[PBE0-D3(BJ)/SMD//B3LYP-D4 with no outer waters and a literature proton hydration energy] aqueous-phase conversion of [PbCl(H2O)3]⁺ to [PbCl(OH)(H2O)2] with release of H⁺ (remark: the same calculation in ωB97M-V/SMD missed its lab check; the method's mean absolute error on like measurements is 4.1 log units): pK_a at 25 °C = 9.4